tetragonal Ni9Mn2Nb (P4/mmm, No. 123) / r2SCAN+SOC / orbital contribution to the Nb magnetic moment with spins oriented along the c axis 0.003 Bohr magnetons / orbital contribution to the Mn magnetic moment with spins oriented along the c axis 0.014 Bohr magnetons / orbital moment of Nb for a-axis magnetisation 0.003 Bohr magnetons / orbital moment of Mn for a-axis magnetisation 0.013 Bohr magnetons
α-BaHfP2O8, point defect V_O, site 4i at 0.31 0 0.9, in the growth that favours it most / r2SCAN with HSE06 band edges / defect formation energy at the valence band maximum (q = +2) -4.76 eV
V4MoFe (P4/mmm) / r2SCAN+SOC / orbital contribution to the Fe magnetic moment with spins oriented along the c axis 0.037 Bohr magnetons / orbital moment of Fe for a-axis magnetisation 0.038 Bohr magnetons
monoclinic Sr8SbP4 (C2/m, No. 12) / r2SCAN+rVV10 / stiffness coefficient c44 13.3 GPa / stiffness coefficient c25 0.8 GPa
amorphous Ti0.8Si0.2O1.71N0.19 on 4H-SiC / r2SCAN with hybrid band edges (remark: a learned potential made the glass; this method failed a lab check: barrier for electrons) / conduction band offset (insulator minus the semiconductor) -0.123 eV
orthorhombic VMgF4 (Cmmm, No. 65) / r2SCAN+SOC / m_orb(V) for M ∥ [1 −0.35 0] -0.026 Bohr magnetons / m_orb(V) for M ∥ [0.34 1 0] -0.025 Bohr magnetons
Au(001) on SiO2(111) (α-cristobalite structure) / r2SCAN+rVV10 (remark: this method failed a lab check: a work of adhesion's change between two substrates) / interfacial work of separation 0.27 J/m^2 / interfacial work of adhesion (bounded above by 2γ of the metal) 0.27 J/m^2 / Young's contact angle 143 degrees [experimental value: Au on SiO2: work of adhesion 0.246 J/m² (1373 K, liquid metal, in high vacuum, sessile drop)]
trigonal IrNiTeO6 (P-31c, No. 163) / r2SCAN+U / Ir NQCC (absolute value) 414 MHz / highest NQR transition frequency for Ir 207 MHz
AgAlGe2O6 (C2/c), Si on Al's site, in equilibrium with the phases into which the crystal would decompose / r2SCAN with HSE06 band edges (remark: further charges may be stable) / defect formation energy at mid-gap 0.83 eV
tetragonal Ga4Mn2Y (I4/mmm, No. 139) / r2SCAN+SOC / orbital contribution to the Mn magnetic moment with spins oriented along the c axis 0.009 Bohr magnetons / orbital moment of Mn for a-axis magnetisation 0.013 Bohr magnetons
triclinic KF5 (P-1, No. 2) / DFT-r2SCAN / 3p orbital population per K atom (occupied states) 6.0 / occupied K 3p band center relative to the valence band maximum -9.57 eV / 2p orbital population per F atom (occupied states) 5.1 / occupied F 2p band center relative to the valence band maximum -2.26 eV
Sb2TeSe2 (R-3m), electrons / r2SCAN+SOC (remark: The undoped crystal's own electrons and holes change the coefficient by 10 μV/K or more up to 10¹⁸ per cm³ at 600 K and up to 10¹⁹ at 900 K, and the second set's often at heavier doping and lower temperature too. Those values hang on the gap, and on giving electrons and holes the same relaxation time. r2SCAN usually makes a gap too narrow. HSE06 gives these bands a gap of 0.50 eV) / maximum power factor divided by relaxation time at 600 K with a Seebeck coefficient magnitude of at least 100 μV/K 25 ×10¹⁰ W/(m K² s)
orthorhombic Ca2SrGe (Cmcm, No. 63) / DFT-r2SCAN / 4d-projected local density of states at the Fermi level per eV per strontium atom 0.24 / 3d-projected local density of states at the Fermi level per eV per calcium atom 0.14 / 4s-projected local density of states at the Fermi level per eV per germanium atom 0.003 / 4p-projected local density of states at the Fermi level per eV per germanium atom 0.13
hexagonal IrMn3Nb2 (P63/mmc, No. 194) / r2SCAN+SOC / m_orb(Nb) for M ∥ [1 0.78 0] -0.003 Bohr magnetons / m_orb(Mn) for M ∥ [1 0.78 0] 0.025 Bohr magnetons / m_orb(Ir) for M ∥ [1 0.78 0] 0.028 Bohr magnetons / m_orb(Nb) for M ∥ [−0.47 1 0] -0.007 Bohr magnetons / m_orb(Mn) for M ∥ [−0.47 1 0] 0.036 Bohr magnetons / m_orb(Ir) for M ∥ [−0.47 1 0] 0.010 Bohr magnetons
trigonal CuNiSr6 (P-31c, No. 163) / DFT-r2SCAN / principal EFG component V_zz at the Sr site -4.84 ×10²¹ V/m² / asymmetry parameter of the electric field gradient at Sr 0.30 / Sr NQCC (absolute value) 35.7 MHz / highest NQR transition frequency for Sr 5.91 MHz / principal EFG component V_zz at the Cu site 0.71 ×10²¹ V/m² / asymmetry parameter of the electric field gradient at Cu 0.00
rhombohedral ordered Mg0.5Cd0.5O (R3m, No. 160), point defect Pm_Cd, in the growth that favours it most / r2SCAN with HSE06 band edges (remark: further charges may be stable) / defect formation energy at mid-gap -0.26 eV
hexagonal Al3PtZr3Si2 (P-62m, No. 189) / DFT-r2SCAN / principal EFG component V_zz at the Pt site -3.47 ×10²¹ V/m² / asymmetry parameter of the electric field gradient at Pt 0.00
T-YTaO4 (I41/a), Ta on Y's site, in the growth that favours it most / r2SCAN with HSE06 band edges (remark: further charges may be stable) / defect formation energy at mid-gap -0.82 eV
Na2HfSi2O7 (P-1), Si on Hf's site, in the growth that favours it most / r2SCAN with HSE06 band edges (remark: further charges may be stable) / defect formation energy at the valence band maximum (q = +1) 0.36 eV / defect formation energy at the valence band maximum (q = 0) 1.79 eV
rhombohedral ReTlCl6 (R-3, No. 148) / DFT-r2SCAN / spin-wave exchange stiffness D 489 meV Å² / magnetic exchange stiffness (A_ex) 2.0 pJ/m
hexagonal PbAuNd (P63/mmc, No. 194) / DFT-r2SCAN / principal EFG component V_zz at the Au site 20.0 ×10²¹ V/m² / asymmetry parameter of the electric field gradient at Au 0.00 / Au NQCC (absolute value) 265 MHz / highest NQR transition frequency for Au 133 MHz
monoclinic AuSc4AsTe2 (P2/m, No. 10), 197Au Mössbauer spectrum / DFT-r2SCAN / Au Mössbauer ΔE_Q -2.87 mm/s / principal EFG component V_zz at the Au site -27.0 ×10²¹ V/m² / asymmetry parameter of the electric field gradient at Au 0.00
orthorhombic Pt2Ni5Cr (Pbam, No. 55) / DFT-r2SCAN / N(E_F) with SOC 1.11 per eV per atom
rhombohedral ordered ZnTe0.25Se0.75 (R3m, No. 160), point defect Mn_Zn, site 3a at 0 0 0.49, in the growth that favours it most / r2SCAN+rVV10 with HSE06 band edges / defect formation energy at mid-gap 0.10 eV
rhombohedral MoS2, point defect Re_Mo / DFT-HSE06 / E(0/+) - E_VBM 0.98 eV / donor ionization energy (0/+) 0.30 eV
triclinic Ge7Si25 (P1, No. 1) / DFT-r2SCAN / m_pol (holes) 0.24 m0
monoclinic AuY4Te2S (P2/m, No. 10), 197Au Mössbauer spectrum / r2SCAN+rVV10 / Au Mössbauer ΔE_Q -3.34 mm/s / principal EFG component V_zz at the Au site -29.0 ×10²¹ V/m² / asymmetry parameter of the electric field gradient at Au 0.73
CaLa2YIr (P4/mmm) / DFT-r2SCAN / principal EFG component V_zz at the La site -6.66 ×10²¹ V/m² / asymmetry parameter of the electric field gradient at La 0.60
orthorhombic KC3O3 (Fddd, No. 70), holes / HSE06+SOC / thermoelectric power at 300 K and a carrier density of 1e+18 cm⁻³ 681 uV/K / thermoelectric power at 300 K and a carrier density of 1e+19 cm⁻³ 483 uV/K / thermoelectric power at 300 K and a carrier density of 1e+20 cm⁻³ 287 uV/K / thermoelectric power at 300 K and a carrier density of 1e+21 cm⁻³ 103 uV/K
Ba4Pt (Cmce) / r2SCAN+rVV10 / 5d-projected local density of states at the Fermi level per eV per barium atom 0.54 / 5d-projected local density of states at the Fermi level per eV per platinum atom 0.053
AuSnIrS3 (Cmcm), 197Au Mössbauer spectrum / DFT-r2SCAN / Au Mössbauer ΔE_Q 3.65 mm/s / principal EFG component V_zz at the Au site 32.6 ×10²¹ V/m² / asymmetry parameter of the electric field gradient at Au 0.58
orthorhombic Pt2Co (Cmcm, No. 63) / DFT-r2SCAN / σ_abs/V for a small spherical nanoparticle in water at λ = 400–700 nm 12 μm²/μm³ / σ_abs/V for a small spherical nanoparticle in water at λ = 700–1350 nm 3.0 μm²/μm³